When a polar o-phase (Pca21) ZrO<sub>2</sub> (100) film with 6 layers of metal ions and vacuum on both sides (polar axis c, 1×2 cell, bare, doped with 2 Lu for Zr and 1 O vacancy per 51 Å² cell, dopants in the outermost cation layer) is calculated with r2SCAN+rVV10 (remark: not checked against measurements; the doped film is only metastable), the Lu doping energy relative to bixbyite Lu<sub>2</sub>O<sub>3</sub> as reactant and monoclinic ZrO<sub>2</sub> as product is 0.302 eV per Lu and the doping-induced change in the vacuum level difference (dopant-side surface minus opposite surface) is -0.55 eV.